Calculated properties

Task: estimate the DFT (PBE) result for Rb2CuAlCl6 [C2].
Answer: net spin moment 0.00 μB/atom

Task: estimate the DFT (r2SCAN) result for Li₃Cu₄ [P3̄] (spin-unpolarized).
Answer: V/N 14.2 Å^3/atom

Q: What does the learned potential PET-OMATPES, at its own relaxed structure and not DFT's give for MnZrSe3 [Fddd]?
A: The equilibrium volume predicted by a machine-learned interatomic potential is 24.10 Å^3/atom, the E_f (MLIP energies, MLIP-relaxed geometries) is -1.300 eV/atom and the MLIP energy above competing phases (MLIP-relaxed structures) is 27 meV per atom.

Q: What does DFT (r2SCAN) give for LiCoGaH₅ [P2₁/m]?
A: The V/N is 8.6 Å^3/atom.

Q: What does DFT (r2SCAN) give for Ce₃Co₂Ge₇ [Cmmm]?
A: The net spin moment is 0.11 μB/atom.

Q: What does r2SCAN+rVV10 give for Cs₃Fe₂Te₄F [Imm2]?
A: The crystal density is 4.96 g/cc, the E_hull (compound itself excluded from the hull) is 97 meV per atom and the cohesive energy (E_coh) is 3.33 eV/atom.

Q: What does hybrid DFT (HSE06) give for CsCuTe [P63/mmc]?
A: The net spin moment is 0.00 μB/atom.

Task: estimate the DFT (PBE) result for AlZrBO₅ [C2/c].
Answer: calculated band-gap energy 3.59 eV

Task: estimate the DFT (r2SCAN) result for Rb3LaF6 [P42/mcm].
Answer: net spin moment 0.00 μB/atom

Q: What does DFT (r2SCAN) give for EuPt₃B [Fd3̄m]?
A: The V/N is 18.3 Å^3/atom.

Task: estimate the DFT (r2SCAN) result for Na₂O [Pnma].
Answer: crystal density 2.66 g/cc, E_hull (compound itself excluded from the hull) 57 meV per atom and cohesive energy (E_coh) 2.96 eV/atom
Measurements on Na2O (Fm-3m) find a density of 2.395 g/cm³ and a cohesive energy of 3.03 eV per atom (heats of formation).

Task: estimate the DFT (r2SCAN) result for K4NdPt4 [I4/m].
Answer: E_form -0.22 eV/atom

Q: What does DFT (r2SCAN) give for V₂GaB [Cmcm] (remark: the magnetic order is undecided)?
A: The net spin moment is 0.00 μB/atom.

Q: What does r2SCAN+U give for CuNiO(SO₄) [C2/c]?
A: The net spin moment is 0.00 μB/atom.

Q: What does DFT (r2SCAN) give for Ca₂PdPt₂Be [Pbcm]?
A: The crystal density is 9.37 g/cc, the E_hull (compound itself excluded from the hull) is 30 meV per atom, the cohesive energy (E_coh) is 4.75 eV/atom and the density of states at the Fermi energy is 0.27 per eV per atom.

Q: What does hybrid DFT (HSE06) give for delafossite CuInO2 [R-3m]?
A: The calculated smallest direct gap is 2.64 eV.

Task: estimate the r2SCAN+rVV10 result for Ba2Zn2TiN4 [P42/mcm].
Answer: crystal density 5.97 g/cc and cohesive energy (E_coh) 4.38 eV/atom

Task: estimate the DFT (PBEsol) result for CsAuS3 [P21/c].
Answer: calculated smallest direct gap 1.56 eV

Q: What does DFT (r2SCAN) give for Mg₂ZnBeS₄ [I4̄]?
A: The E_form is -1.34 eV/atom.

Task: estimate the DFT (r2SCAN) result for Mg₂ZrSe₄ [Cmmm].
Answer: net spin moment 0.00 μB/atom

Task: estimate the DFT (r2SCAN) result for Lu₂ScTe₃ [R3̄].
Answer: bulk modulus B 66 GPa

Task: estimate the hybrid DFT (HSE06) result for MgNiO₂ [P4/mmm].
Answer: V/N 9.1 Å^3/atom

Task: estimate the DFT (PBE) result for TiMn₂Si₆ [C222].
Answer: calculated smallest direct gap 0.39 eV

Q: What does DFT (r2SCAN) give for Co2VSi [Fm-3m]?
A: The crystal density is 7.33 g/cc, the E_hull (compound itself excluded from the hull) is -59 meV per atom, the cohesive energy (E_coh) is 5.16 eV/atom and the density of states at the Fermi energy is 0.67 per eV per atom.

Task: estimate the DFT (r2SCAN) result for Li₂CuO₂ [C2/m].
Answer: crystal density 3.96 g/cc and E_hull (compound itself excluded from the hull) 31 meV per atom
Experimentally, Li2CuO2 (Immm) has a density of 3.68 g/cm³ (single crystal, X-ray diffraction).

Task: estimate the DFT (r2SCAN) result for NaBiTc₂O₆ [Pmc2₁].
Answer: E_form -1.62 eV/atom

Task: estimate the DFT (r2SCAN) result for FrBaBiO₄ [I4mm].
Answer: crystal density 7.76 g/cc

Task: estimate the DFT (r2SCAN) result for Rh6IrB3 [P63mc].
Answer: E_form -0.24 eV/atom

Q: What does DFT (r2SCAN) give for MgNiAl₄S₈ [R3m]?
A: The net spin moment is 0.00 μB/atom.

Q: What does r2SCAN+U give for Ba3FeSbO7 [I4mm]?
A: The V/N is 15.1 Å^3/atom.

Task: estimate the PBE0 result for NbBe₂H₉ [P1].
Answer: net spin moment 0.00 μB/atom

Task: estimate the hybrid DFT (HSE06) result for POI3 [C2].
Answer: calculated smallest direct gap 2.05 eV